Benchmark for DyCo4B (P6/mmm)

Lattice constant c: experiment: 6.863 Å (CeCo4B type, 298 K); 6.87 Å (CeCo4B type, 298 K); 6.885 Å (CeCo4B type, 298 K) | calculated: GGA-PBE 6.818 Å
Lattice constant a: experiment: 4.987 Å (CeCo4B type, 298 K); 4.991 Å (CeCo4B type, 298 K); 5.02 Å (CeCo4B type, 298 K) | calculated: GGA-PBE 5.005 Å